Calculated properties

| Compound | Space group | System | Theory | Remark | Result |
|---|---|---|---|---|---|
| CuPt-ordered GaAlAs2 | R3m | (11-20) surface, 6.1 Å film | r2SCAN meta-GGA | - | calculated band gap E_g 0.61 eV |
| HfSiC2 | P3m1 | - | DFT (PBEsol) | - | Hill shear modulus 34.23 GPa; Young's modulus (Voigt–Reuss–Hill average) 96.43 GPa; elastic stiffness coefficient c11 296.7 GPa; elastic stiffness coefficient c12 103.4 GPa |
| Ge2SiN4 | Cc | Li_i⁰, 28-atom host supercell | PBEsol+D3 | - | calculated largest E_g near the Fermi energy 2.487 eV; calculated E_gap (HOMO-LUMO) 0.000 eV |
| HfZr2TiO8 | Amm2 | - | DFT (PBE) | doubtful: it includes the strain energy of another functional's geometry | ΔE_mix vs. Amm2 HfZr3O8 and Amm2 HfTi3O8 35.94 meV/atom |
| α-silicon nitride | - | C_N (site 1 of 4), on 1 of 16 sublattice sites | PBE+D3 | - | total spin moment per cell 1 μB; largest atomic spin magnetic moment 0.821 μB |
| B20 PtAl(001) surface | - | thickness t = 7.4 Å | r2SCAN meta-GGA | doubtful: it includes the strain energy of another functional's geometry | surface energy 1.54 J/m2 |
| In3GaTe4 | Cmcm | - | PET-MAD-S 1.6 (machine-learned potential) | - | average volume per atom 32.5 Å3/atom |
| Ge2SbGaTe5 | P3m1 | Sb_Te⁰ (next to 3 Ga), 36-atom host supercell | r2SCAN meta-GGA | - | density of states within about 0.4 eV of the Fermi energy 0.212 states/eV per atom |
| Sn3PtSe8 | C2/m | sheet, 1 layer | DFT-LDA | doubtful: it includes the strain energy of another functional's geometry | ΔH_f -0.31 eV atom⁻¹ |
| YScIn2N4 | R-3m | - | DFT (PBE) | - | unit cell dimension a 3.366 angstrom; cell parameter along the c axis 31.95 angstrom |
| RuCuAl4 | P4/mmm | Al_i⁰, 24-atom host supercell | r2SCAN meta-GGA | - | max. displacement of host atoms 0.059 angstrom |
| TiNbO4(010) surface | Cmmm | thickness t = 6.7 Å | DFT-LDA | - | ⟨d_NN⟩ 1.893 angstrom; geometric slab thickness excluding atomic radii 6.163 angstrom; shortest interatomic distance d_min 1.837 angstrom |